DFT results

When NH adsorbed on amorphous HfO2 with 6.7 OH per nm² (coverage 0.84 per nm², intact) is calculated with rev-vdW-DF2//r2SCAN+rVV10 (remark: not checked against measurements; one small patch, and a learned potential made the glass; a bond of the surface opens), the adsorption energy, negative when adsorption is favourable is -2.33 eV.
We ran RPBE-D3//r2SCAN+rVV10 on O2 adsorbate on non-crystalline SiO2 with an areal density of 4.1 OH groups per nm² (intact molecule, surface coverage 0.69 nm^-2) (remark: the same calculation in r2SCAN+rVV10 missed its lab check; one small patch, and a learned potential made the glass; the surface is metastable, as it has a lower form) and found that its adsorption energy, negative when adsorption is favourable is -0.14 eV.
When (2,4-dimethylpentadienyl)(ethylcyclopentadienyl)ruthenium adsorbed on Si(100)-(2×1), with one H on each dimer atom (intact molecule, surface coverage 0.85 nm^-2) is calculated with r2SCAN+rVV10 (remark: not checked against measurements), the adsorption energy, negative when adsorption is favourable is -0.62 eV.
We ran r2SCAN+rVV10 on Hf(OMe)4 adsorbed on Mo(110), with half a layer of O in threefold hollows (2×1) (coverage 0.89 per nm², intact) (remark: not checked against measurements; counts from the monomer, though the vapour can be largely dimers) and found that its adsorption energy, negative when adsorption is favourable is -2.85 eV.
When Zr(OMe)4 adsorbed on hydroxylated α-Al2O3(0001), with 15.3 bridging OH per nm² (intact molecule, surface coverage 0.73 nm^-2) is calculated with HSE06-D3//r2SCAN+rVV10 (remark: not checked against measurements; counts from the monomer, though the vapour can be largely dimers), the adsorption energy, negative when adsorption is favourable is -1.94 eV.
We ran rev-vdW-DF2 on N2H4 adsorbed on the Ru(0001) surface with 1.9 preadsorbed EtCp ligands per nm² (lateral cell area: 1.59 nm²) (remark: this method missed its lab check on clean surfaces) and found that its surface binding energy of the adsorbate, Eb (negative if bound) is -1.10 eV.
We ran RPBE-D3//r2SCAN+rVV10 on β-Si3N4(0001) with 6.0 F and 6.0 NH per nm² and adsorbed W(CO)6 (intact molecule, surface coverage 0.67 nm^-2) (remark: not checked against measurements) and found that its adsorption energy, negative when adsorption is favourable is -0.51 eV.
When Si(nPr)(OMe)3 adsorbed on Si0.5Ge0.5(100)-(2×1), with one H on each dimer atom (intact molecule, surface coverage 0.41 nm^-2) is calculated with RPBE-D3//r2SCAN+rVV10 (remark: not checked against measurements; one random arrangement of the alloy), the adsorption energy, negative when adsorption is favourable is -0.48 eV.